Calculated properties

1. CaFeGaO4 [Cmcm], neutral O vacancy (4-fold site), 28-atom cell: r²SCAN (remark: doubtful: the moment doesn't fit the electron count, so bands are partly filled on this k-mesh) net spin magnetisation per cell 1.276 μB, largest single-site spin moment (m_max) 3.826 μB
2. ZrSiO4 [I41/amd], Bi substituting for Si, 1 in 8: r²SCAN substitutional energy 9.58 eV